Simulation summary

With DFT (r2SCAN), we obtain for SrSc2Si3O10 [P21/m] an elastic constant C46 of 21.9 GPa.

With DFT (r2SCAN), we obtain for YSeF (yttrium fluoroselenide) [P-6m2, no. 187] an elastic constant C11 of 187 GPa, an elastic constant C12 of 100 GPa, an elastic constant C13 of 41.6 GPa, an elastic constant C33 of 169 GPa and an elastic constant C44 of 45.4 GPa.

Calculations on TaS3 [C2/m] with r²SCAN+rVV10 yield an elastic constant C44 of 34.4 GPa, an elastic constant C55 of 14.0 GPa, an elastic constant C66 of 9.3 GPa, an elastic constant C15 of -2.8 GPa, an elastic constant C25 of -2.7 GPa and an elastic constant C35 of -4.1 GPa.

With DFT (r2SCAN), we obtain for LaPt2Sb2 [P21/m] an elastic constant C46 of -5.8 GPa.

With DFT (r2SCAN), we obtain for PtSr8Si2O14 [C2, no. 5] an elastic constant C44 of 26.6 GPa, an elastic constant C55 of 43.7 GPa, an elastic constant C66 of 55.6 GPa, an elastic constant C15 of 16.3 GPa, an elastic constant C25 of 6.8 GPa and an elastic constant C35 of -13.9 GPa.

Calculations on laurionite-type lead hydroxybromide with DFT (r2SCAN) yield an elastic constant C11 of 45.5 GPa, an elastic constant C12 of 23.0 GPa, an elastic constant C13 of 20.4 GPa, an elastic constant C22 of 55.9 GPa, an elastic constant C23 of 19.9 GPa and an elastic constant C33 of 45.4 GPa.

With r²SCAN+rVV10, we obtain for C4H7BrINS2 [Cc, no. 9] an elastic constant C11 of 17.9 GPa, an elastic constant C12 of 14.8 GPa, an elastic constant C13 of 7.7 GPa, an elastic constant C22 of 22.3 GPa, an elastic constant C23 of 7.6 GPa and an elastic constant C33 of 20.5 GPa.

Calculations on InY2N [Cmcm, no. 63] with DFT (r2SCAN) yield an elastic constant C11 of 180 GPa, an elastic constant C12 of 42.2 GPa, an elastic constant C13 of 50.5 GPa, an elastic constant C22 of 158 GPa, an elastic constant C23 of 49.8 GPa and an elastic constant C33 of 211 GPa.

With r²SCAN+rVV10, we obtain for SnRbCsTeS2 [C2/m, no. 12] an elastic constant C11 of 29.8 GPa, an elastic constant C12 of 5.3 GPa, an elastic constant C13 of 13.0 GPa, an elastic constant C22 of 35.6 GPa, an elastic constant C23 of 1.1 GPa and an elastic constant C33 of 32.6 GPa.

With r²SCAN+rVV10, we obtain for RhSeF [C2/m, no. 12] an elastic constant C11 of 52.2 GPa, an elastic constant C12 of 28.4 GPa, an elastic constant C13 of 48.5 GPa, an elastic constant C22 of 162 GPa, an elastic constant C23 of 52.8 GPa and an elastic constant C33 of 84.7 GPa.

With DFT (r2SCAN), we obtain for Sn4CuNiSr2 [Amm2, no. 38] an elastic constant C44 of 27.9 GPa, an elastic constant C55 of 42.3 GPa and an elastic constant C66 of 34.2 GPa.

With r²SCAN+rVV10, we obtain for Hg2CdS3 [Cc] an elastic constant C11 of 86.3 GPa, an elastic constant C12 of 52.5 GPa, an elastic constant C13 of 47.8 GPa, an elastic constant C22 of 86.4 GPa, an elastic constant C23 of 48.0 GPa and an elastic constant C33 of 91.7 GPa.

Calculations on In7Mg2Ba3 [R-3m, no. 166] with DFT (r2SCAN) yield an elastic constant C11 of 69.3 GPa, an elastic constant C12 of 19.8 GPa, an elastic constant C13 of 24.0 GPa, an elastic constant C33 of 70.3 GPa, an elastic constant C44 of 26.3 GPa and an elastic constant C14 of -1.5 GPa.

With DFT (r2SCAN), we obtain for Co5ScP3 [Pnma, no. 62] an elastic constant C11 of 370 GPa, an elastic constant C12 of 137 GPa, an elastic constant C13 of 144 GPa, an elastic constant C22 of 341 GPa, an elastic constant C23 of 135 GPa and an elastic constant C33 of 394 GPa.

Calculations on Ti2SrAs2O [P4/mmm, no. 123] with DFT (r2SCAN) yield an elastic constant C11 of 180 GPa, an elastic constant C12 of 99.5 GPa, an elastic constant C13 of 37.8 GPa, an elastic constant C33 of 82.7 GPa, an elastic constant C44 of 11.4 GPa and an elastic constant C66 of 70.1 GPa.

Calculations on Cs2RbPaSe4 [P2/m] with r²SCAN+rVV10 yield an elastic constant C11 of 40.8 GPa, an elastic constant C12 of 14.0 GPa, an elastic constant C13 of 16.1 GPa, an elastic constant C22 of 53.7 GPa, an elastic constant C23 of 19.1 GPa and an elastic constant C33 of 50.3 GPa.

Calculations on InIr4La2Si3 [P-4m2, no. 115] with DFT (r2SCAN) yield an elastic constant C11 of 217 GPa, an elastic constant C12 of 148 GPa, an elastic constant C13 of 130 GPa, an elastic constant C33 of 239 GPa, an elastic constant C44 of 63.0 GPa and an elastic constant C66 of 62.2 GPa.

With DFT (r2SCAN), we obtain for ZrMn4Ge6 [Fmm2] an elastic constant C44 of 41.4 GPa, an elastic constant C55 of 53.3 GPa and an elastic constant C66 of 68.2 GPa.

Calculations on MgAgGe2O6 [C2/c, no. 15] with DFT (r2SCAN) (remark: elastically unstable) yield an elastic constant C11 of 155 GPa, an elastic constant C12 of 61.2 GPa, an elastic constant C13 of 74.5 GPa, an elastic constant C22 of 147 GPa, an elastic constant C23 of 82.0 GPa and an elastic constant C33 of 228 GPa.

Calculations on PdSnS4 [P2/m] with r²SCAN+rVV10 yield an elastic constant C11 of 158 GPa, an elastic constant C12 of 41.3 GPa, an elastic constant C13 of 19.8 GPa, an elastic constant C22 of 155 GPa, an elastic constant C23 of 20.7 GPa and an elastic constant C33 of 28.3 GPa.

With r²SCAN+rVV10, we obtain for Au2BaGeS4 [I222, no. 23] an elastic constant C44 of 5.4 GPa, an elastic constant C55 of 13.5 GPa and an elastic constant C66 of 17.2 GPa.

With DFT (r2SCAN), we obtain for Zn2Au2Ni [C2/m, no. 12] an elastic constant C46 of -10.6 GPa.

Calculations on C6H8BaO10S2 [P-1, no. 2] with r²SCAN+rVV10 yield an elastic constant C11 of 46.3 GPa, an elastic constant C12 of 26.7 GPa, an elastic constant C13 of 22.2 GPa, an elastic constant C22 of 54.4 GPa, an elastic constant C23 of 26.6 GPa and an elastic constant C33 of 82.9 GPa.

With DFT (r2SCAN), we obtain for MgPdBi [F-43m] an elastic constant C11 of 112 GPa, an elastic constant C12 of 62.0 GPa and an elastic constant C44 of 29.1 GPa.

Calculations on C4H12CuN10O2 [P21/c, no. 14] with r²SCAN+rVV10 yield an elastic constant C46 of -6.4 GPa.

Calculations on In12Mg17 [I-43m, no. 217] with DFT (r2SCAN) yield an elastic constant C11 of 68.3 GPa, an elastic constant C12 of 33.7 GPa and an elastic constant C44 of 7.5 GPa.

Calculations on Sn2IrCoNb2 [Pm, no. 6] with DFT (r2SCAN) yield an elastic constant C11 of 279 GPa, an elastic constant C12 of 125 GPa, an elastic constant C13 of 127 GPa, an elastic constant C22 of 276 GPa, an elastic constant C23 of 125 GPa and an elastic constant C33 of 278 GPa.

Calculations on Mn2SrSi2 [I4/mmm, no. 139] with DFT (r2SCAN) yield an elastic constant C11 of 149 GPa, an elastic constant C12 of 10.9 GPa, an elastic constant C13 of 36.2 GPa, an elastic constant C33 of 143 GPa, an elastic constant C44 of 66.8 GPa and an elastic constant C66 of 51.5 GPa.

With DFT (r2SCAN), we obtain for double perovskite GdSr2SbO6 an elastic constant C11 of 227 GPa, an elastic constant C12 of 115 GPa, an elastic constant C13 of 86.1 GPa, an elastic constant C22 of 230 GPa, an elastic constant C23 of 78.2 GPa and an elastic constant C33 of 259 GPa.

Calculations on P (phosphorus) [P-3m1, no. 164] with r²SCAN+rVV10 yield an elastic constant C11 of 182 GPa, an elastic constant C12 of 20.9 GPa, an elastic constant C13 of 6.8 GPa, an elastic constant C33 of 18.6 GPa, an elastic constant C44 of 9.4 GPa and an elastic constant C14 of -1.2 GPa.

With DFT (r2SCAN), we obtain for CeNiSnH [Pnma] an elastic constant C11 of 140 GPa, an elastic constant C12 of 47.5 GPa, an elastic constant C13 of 40.9 GPa, an elastic constant C22 of 163 GPa, an elastic constant C23 of 65.3 GPa and an elastic constant C33 of 115 GPa.

Calculations on Ni5V [C2/m, no. 12] with DFT (r2SCAN) yield an elastic constant C44 of 151 GPa, an elastic constant C55 of 93.3 GPa, an elastic constant C66 of 144 GPa, an elastic constant C15 of 40.9 GPa, an elastic constant C25 of 3.0 GPa and an elastic constant C35 of -37.6 GPa.